First-principles data

- PbSe5Zn4 (space group Imm2, No. 44): PET-OMat-S+D3(BJ) (machine-learned potential) (remark: without LO-TO splitting) highest Γ-point phonon frequency 225 cm⁻¹
- S4SnSr2 (space group P21/m, No. 11): r²SCAN (remark: without LO-TO splitting) highest Γ-point phonon frequency 383 cm⁻¹
- AlCo2Pt2 (space group C2/m, No. 12): MACE-MPA-0 (machine-learned potential) (remark: without LO-TO splitting) highest Γ-point phonon frequency 303 cm⁻¹
- SrAgO2 (space group P4/mmm), -0.8% uniaxial strain along [001]: LDA (remark: without LO-TO splitting) highest Γ-point phonon frequency 593 cm⁻¹
- Al5AsP2Sb2 (space group R3m, No. 160): r²SCAN (remark: without LO-TO splitting) highest Γ-point phonon frequency 446 cm⁻¹
- C3Mo2Si3W4 (space group P3m1, No. 156): PBEsol (remark: without LO-TO splitting) highest Γ-point phonon frequency 703 cm⁻¹
- MgY2Ag (space group P4/mmm): PBEsol (remark: without LO-TO splitting) highest Γ-point phonon frequency 229 cm⁻¹
- Ca2Cl3O2 (space group C2/m, No. 12): PBEsol (remark: without LO-TO splitting) highest Γ-point phonon frequency 1143 cm⁻¹
- Sr2LuWO6 (space group C2/m): HSE06 (remark: without LO-TO splitting) highest Γ-point phonon frequency 820 cm⁻¹
- Al3Cu2Y (space group P6/mmm, No. 191), strained +4.5% in shear between [0001] and [11-20]: HSE06 (remark: without LO-TO splitting) highest Γ-point phonon frequency 459 cm⁻¹
- S5SeW2Zr (space group Cm, No. 8), (001)-plane biaxial strain: +2.25%: rVV10 (remark: without LO-TO splitting) highest Γ-point phonon frequency 398 cm⁻¹
- MgCd3Te4 (space group I-42m): PBEsol (remark: without LO-TO splitting) highest Γ-point phonon frequency 247 cm⁻¹